First-principles data

InBiSb₂Se₂Te₄ (Pm, no. 6) / BEEF-vdW / mean electron mass 0.33 electron masses
Sc₃Tl₂InTe₆ (C2/m, no. 12) / r2SCAN (remark: without LO-TO splitting) / top optical phonon 233 cm⁻¹
NbPdGe (P63mc) / MVS / density of states within about 0.2 eV of the Fermi level 0.644 states/eV per atom
Rh₃AsP (I2₁2₁2₁, no. 24) / vdW-DF-cx / density of states within about 0.4 eV of the Fermi level 0.562 states/eV per atom
silicon monophosphide (C2/m, no. 12), ε_[010] = +3%, uniaxial / PET-MAD-S 1.6+D3(BJ) (machine-learned potential) / energy relative to the unstrained cell 8.353 meV/atom / uniaxial stress, positive in tension 4.310 GPa
two-layer pseudowollastonite (monocalcium silicate), +1% equibiaxial strain in (001) / PBEsol / theoretical smallest direct gap 4.747 eV
C15 Cr₂Zr / HSE06 (remark: without LO-TO splitting) / top optical phonon 323 cm⁻¹
ScInN₂ (P4̄m2, no. 115), ε_[001] = +1.5%, uniaxial / sX-LDA / theoretical band gap 1.8 eV
SnBiSe3 (R-3) / r2SCAN+D3(BJ) (remark: doubtful: the gap is so narrow that the bands may be inverted) / mean electron mass 0.11 electron masses
GaAl3As2Bi2 (P3m1) / LAK (remark: doubtful: it includes the strain energy of another functional's geometry) / energy of formation -0.1 eV per atom
Na₃AuC₄N₄ (R3c, no. 161) / PBEsol (remark: doubtful: two programs disagree under PBEsol) / mean electron mass 4.50 electron masses
Cs₂Ca₂AsP (P4mm, no. 99) / PET-OMAD-S (machine-learned potential) / elastic constant C44 7.34 GPa / Poisson's ratio (Hill average) 0.278 / longitudinal speed of sound in a polycrystal 3.259 km/s / transverse speed of sound in a polycrystal 1.806 km/s / elastic Debye temperature 183.8 K
AGS (Cc, no. 9) / PBEsol (remark: doubtful: it relaxed to a cell whose proportions differ from the given one's by over 8%) / bulk modulus 72 GPa [experimental value: AgGaS2 (I-42d): bulk modulus = 66.8 GPa]
KCa2InBr6 (R3) / MACE-MPA-0 (machine-learned potential) (remark: without LO-TO splitting) / top optical phonon 177 cm⁻¹
YV₂Ge₂ (I4/mmm, no. 139) / r2SCAN / energy of formation -0.6 eV per atom
Ag₂CuSnS₄ (I4̄, no. 82) / HSE12s / density of states within about 0.2 eV of the Fermi level 0.631 states/eV per atom